Computed values

α-cristobalite SiO2(101) with 4.9 single silanols per nm², band of the Hf-O stretch of OH bonded to Hf (mixed with the motion of the slab's own bonds; the higher in wavenumber of 2 such; one mode per cell) at the reacting site before the step O-Hf(C5H5)(OH)2* + H2O → O-Hf(OH)3* + CpH (earlier: HfCp(NMe2)3 binds at O-H and loses NMe2 as HNMe2, then H2O replaces the grafted group's NMe2 with OH, releasing HNMe2 (twice)), 1.6 nm² cell | rev-vdW-DF2 (remark: not checked against measurements; less sure, as it couples to atoms that were held) | infrared intensity (per cell, field normal to the surface): 4.3 km/mol
clean Mo(110), band of the rock of CH3 bonded to Mo and Si (the 2nd highest in wavenumber of 3 such; 2 modes per cell) at the reacting site before the step Cl* + SiMe3* → SiMe3Cl (earlier: SiMe3Cl dissociates at its bond to Cl), computational cell 1.1 nm² in area | rev-vdW-DF2 (remark: not checked against measurements) | infrared intensity (per cell, field normal to the surface): 0.3 km/mol
bare Ru(0001), band of the rock of CH3 bonded to three Ru (2 modes per cell) at the reacting site before the step Me* → CH2* + H* (earlier: Me is adsorbed alone), 1.0 nm² cell | r2SCAN+rVV10 (remark: not checked against measurements) | infrared intensity (per cell, field normal to the surface): 0.0 km/mol
hydroxylated α-Al<sub>2</sub>O<sub>3</sub>(0001) (15.3 bridging OH/nm²), band of the antisymmetric C-H stretch of CH3 bonded to Si (the higher in wavenumber of 2 such; 2 modes per cell) at the reacting site after the step O-H* + O-SiMe2(NMe2)* → (O)2SiMe2* + HNMe2 (earlier: SiMe2(NMe2)2 binds at O-H and loses NMe2 as HNMe2), computational cell 1.4 nm² in area | PBEsol (remark: not checked against measurements; the product may have lower forms; rough, from few k-points) | infrared intensity (per cell, summed over both in-plane directions): 43 km/mol
(0001) face of beta-Si<sub>3</sub>N<sub>4</sub> carrying 6.0 NH<sub>2</sub> sites and 6.0 NH sites per nm², band of the symmetric N-H stretch of hydrogen-bonded NH2 bonded to Si (one mode per cell) at the reacting site after the step N-H* + RuCp2 → N-Ru(C5H5)* + CpH, computational cell 1.5 nm² in area | r2SCAN+rVV10 (remark: not checked against measurements; the product may have lower forms) | infrared intensity (per cell, field normal to the surface): 5.0 km/mol
otherwise H-terminated Si(110), band of the rock of SiH3 bonded to Ge (mixed with the rock of SiH3 bonded to Si; 2 modes per cell) at the reacting site after the step Si2H6(g) → SiH3* + SiH3* (at two bonded surface atoms (bare Si and bare Ge)), computational cell 1.3 nm² in area | r2SCAN+rVV10 (remark: not checked against measurements; the product may have lower forms) | infrared intensity (per cell, field normal to the surface): 1.4 km/mol
hydroxylated monoclinic HfO<sub>2</sub>(-111) with terminal and bridging OH densities of 2.3 and 2.3 nm⁻² respectively, band of the O-H stretch of OH bonded to two Hf (one mode per cell) at the reacting site after the step O-H* + O-MoO2Cl* → (O)2MoO2* + HCl (earlier: MoO2Cl2 binds at O-H and loses Cl as HCl), computational cell 1.3 nm² in area | PBEsol (remark: not checked against measurements; other bonds also changed, which the equation doesn't show; the product may have lower forms) | infrared intensity (per cell, field normal to the surface): 34 km/mol
clean Co(0001), band of the skeletal bend at C bonded to two C, Co and N (the 3rd highest in wavenumber of 3 such; one mode per cell) at the reacting site after the step aniline → NHPh* + H* (aniline dissociates at a bond to H), computational cell 0.8 nm² in area | r2SCAN+rVV10 (remark: not checked against measurements; the product may have lower forms) | infrared intensity (per cell, field normal to the surface): 0.6 km/mol
amorphous InGaZnO4 with 6.9 OH per nm², band of the bend of OH bonded to Ga and In (the 4th highest in wavenumber of 4 such; one mode per cell) at the reacting site before the step O-H* + MoO2Cl2 → O-MoO2Cl* + HCl, 1.2 nm² cell | PBEsol (remark: not checked against measurements; one small patch, and a learned potential made the glass; less sure, as it couples to atoms that were held; rough, from few k-points) | infrared intensity (per cell, summed over both in-plane directions): 52 km/mol
clean Cu(111), band of the bend of CH bonded to two C and Ru (mixed with the C-C stretch of CH bonded to two C and Ru; the 4th highest in wavenumber of 6 such; 2 modes per cell) at the reacting site after the step RuCp2 → Ru(C5H5)* + C5H5*, computational cell 0.9 nm² in area | PBEsol (remark: not checked against measurements; the product may have lower forms) | infrared intensity (per cell, field normal to the surface): 0.7 km/mol